Simulation summary

At the r2SCAN+rVV10 level, a CuTa2S4(001) slab (Pmn21) shows a surface energy of 0.8 J/m².
According to DFT-r2SCAN, an ErPd3Zn2(10-12) slab (P63/mmc) has a surface energy of 1.4 J/m².
At the DFT-r2SCAN level, an olivine magnesium orthosilicate(100) slab shows a surface energy of 1.2 J/m².
According to DFT-r2SCAN, a La3BiO6(111) slab (Ibca) has a surface energy of 0.6 J/m².